Q: What does RPBE give for C migration by the interstitial mechanism in Co [P63/mmc] (ferromagnetic) (remark: this method missed its lab check on diffusivities)?
A: The E_m (3D diffusion, without ZPE) is 1.60 eV and the ZPE-corrected migration barrier for 3D diffusion is 1.56 eV.

Q: What does PBEsol on rescaled r2SCAN geometries give for Br_i migration in Ni2Si (dinickel silicide) [Pnma] (at rest Br takes a site of Si and pushes that atom out) (remark: not checked against measurements; the whole cell distorts with the interstitial, so it may depend much on the cell's size; the small cell strains the interstitial, raising its energy; the small cell strains the saddle, raising its energy; the whole cell distorts at a saddle, so it may depend much on the cell's size; an unconverged hop may be higher; a lower path may have been missed)?
A: The E_m (3D diffusion, without ZPE) is 0.89 eV and the E_m for 3D diffusion (incl. r2SCAN ZPE) is 0.88 eV.

Q: What does RPBE on rescaled r2SCAN geometries give for Ar_i migration in Ta (tantalum) [Im-3m] (remark: not checked against measurements)?
A: The E_m (3D diffusion, without ZPE) is 0.50 eV and the E_m for 3D diffusion (incl. r2SCAN ZPE) is 0.49 eV.

Task: estimate the r2SCAN+rVV10 on rescaled r2SCAN geometries result for He_i migration in Ti (titanium) [P63/mmc] (remark: not checked against measurements).
Answer: E_m (3D diffusion, without ZPE) 0.38 eV and E_m for 3D diffusion (incl. r2SCAN ZPE) 0.32 eV

Q: What does RPBE on rescaled r2SCAN geometries give for N migration by the interstitial mechanism in IrO2 [P42/mnm] (at rest N takes a site of O and pushes that atom out) (remark: not checked against measurements)?
A: The E_m (3D diffusion, without ZPE) is 2.33 eV and the E_m for 3D diffusion (incl. r2SCAN ZPE) is 2.26 eV.